DFT results

According to r²SCAN, the rhombohedral Li2Ni2Ga3 (0001) surface (R-3m, rhombohedral) (without spin polarization) has an E_vac − E_F of 2.19 eV.